crystal, space group, method, remark, result, expt.
cubic VIrGe, #216, r²SCAN, signs depend on the cell's orientation, piezoelectric strain constant d14 -9.1 pC/N, -
hexagonal Na₃Ca₃GaP₄, #186, r²SCAN, signs depend on the cell's orientation, piezoelectric strain constant d15 2.3 pC/N; piezoelectric strain constant d31 4.3 pC/N; piezoelectric strain constant d33 -8.9 pC/N, -
orthorhombic Ga₂GeO₄, #40, r²SCAN, signs depend on the cell's orientation, piezoelectric strain constant d15 -0.1 pC/N; piezoelectric strain constant d24 40.4 pC/N; piezoelectric strain constant d31 1.4 pC/N; piezoelectric strain constant d32 9.7 pC/N; piezoelectric strain constant d33 1.2 pC/N, -
monoclinic LaBi₃Ti₃O₁₂, #7, r²SCAN, signs depend on the cell's orientation, piezoelectric strain constant d11 1.1 pC/N; piezoelectric strain constant d12 6.0 pC/N; piezoelectric strain constant d13 -1.9 pC/N; piezoelectric strain constant d15 -8.9 pC/N; piezoelectric strain constant d24 79.8 pC/N; piezoelectric strain constant d26 -8.2 pC/N, -
α-GeTe, -, r²SCAN+rVV10 and r²SCAN, signs depend on the cell's orientation, piezoelectric strain constant d15 130 pC/N; piezoelectric strain constant d22 -42.1 pC/N; piezoelectric strain constant d31 -10.9 pC/N; piezoelectric strain constant d33 52.4 pC/N, "GeTe (R3m): piezoelectric coefficient d33 = 4.4 pC/N (film, effective value from converse effect, local tip measurement, switching spectroscopy PFM)"
15R-ZnS, R3m, r²SCAN, signs depend on the cell's orientation, piezoelectric strain constant d15 -3.4 pC/N; piezoelectric strain constant d22 0.2 pC/N; piezoelectric strain constant d31 -1.1 pC/N; piezoelectric strain constant d33 1.8 pC/N, -
orthorhombic Sr(VO)₂(PO₄)₂, #43, r²SCAN+U and HSE06, signs depend on the cell's orientation, piezoelectric strain constant d15 -5.4 pC/N; piezoelectric strain constant d24 -1.4 pC/N; piezoelectric strain constant d31 -5.8 pC/N; piezoelectric strain constant d32 1.4 pC/N; piezoelectric strain constant d33 0.4 pC/N, -
cubic ZrRhBi, #216, r²SCAN, signs depend on the cell's orientation, piezoelectric strain constant d14 -10.5 pC/N, -
orthorhombic Mg₂InNbN₄, #31, r²SCAN, signs depend on the cell's orientation, piezoelectric strain constant d15 3.0 pC/N; piezoelectric strain constant d24 4.4 pC/N; piezoelectric strain constant d31 5.4 pC/N; piezoelectric strain constant d32 4.4 pC/N; piezoelectric strain constant d33 -12.5 pC/N, -
CdZn4Se4S, Imm2, r²SCAN, signs depend on the cell's orientation, piezoelectric strain constant d15 -2.0 pC/N; piezoelectric strain constant d24 2.3 pC/N; piezoelectric strain constant d31 -0.8 pC/N; piezoelectric strain constant d32 1.0 pC/N; piezoelectric strain constant d33 -0.2 pC/N, -
monoclinic Cu₂SiTe₃, #9, r²SCAN+rVV10 and r²SCAN, signs depend on the cell's orientation, piezoelectric strain constant d11 -0.3 pC/N; piezoelectric strain constant d12 0.8 pC/N; piezoelectric strain constant d13 -0.4 pC/N; piezoelectric strain constant d15 -1.2 pC/N; piezoelectric strain constant d24 -0.5 pC/N; piezoelectric strain constant d26 2.4 pC/N, -
low-temperature Tl₃PbBr₅, -, r²SCAN+rVV10 and r²SCAN, signs depend on the cell's orientation, piezoelectric strain constant d14 -0.1 pC/N; piezoelectric strain constant d25 7.6 pC/N; piezoelectric strain constant d36 -0.5 pC/N, -
Sr7CaPd2O12, R32, r²SCAN, signs depend on the cell's orientation, piezoelectric strain constant d11 0.2 pC/N; piezoelectric strain constant d14 0.1 pC/N, -
tetragonal ordered Ge₀.₂₅Si₀.₇₅, #115, r²SCAN, signs depend on the cell's orientation, piezoelectric strain constant d15 -0.2 pC/N; piezoelectric strain constant d31 -0.1 pC/N, -
V4O7F5, P1, r²SCAN+U and HSE06, signs depend on the cell's orientation, piezoelectric strain constant d11 3.0 pC/N; piezoelectric strain constant d12 0.4 pC/N; piezoelectric strain constant d13 -2.7 pC/N; piezoelectric strain constant d14 4.3 pC/N; piezoelectric strain constant d15 -12.4 pC/N; piezoelectric strain constant d16 -10.2 pC/N, -
Rb2TeSe2, Cmc21, r²SCAN+rVV10 and r²SCAN, signs depend on the cell's orientation, piezoelectric strain constant d15 33.0 pC/N; piezoelectric strain constant d24 -2.1 pC/N; piezoelectric strain constant d31 10.2 pC/N; piezoelectric strain constant d32 -2.9 pC/N; piezoelectric strain constant d33 14.4 pC/N, -